Simulation summary

At the r2SCAN+rVV10 level, a freestanding (110)-oriented HfO2 thin film 8 cation layers thick, cut from the ferroelectric orthorhombic Pca2_1 phase (polar c direction, ε∥ = +1.5% (biaxial), both faces bare) (remark: not checked against measurements) shows a mean bond length in cation layer 1 (counted from the surface, mean of both faces) of 2.066 Å, a mean bond length in cation layer 2 (counted from the surface, mean of both faces) of 2.137 Å, a mean bond length in cation layer 3 (counted from the surface, mean of both faces) of 2.136 Å and a mean bond length in cation layer 4 (counted from the surface, mean of both faces) of 2.142 Å.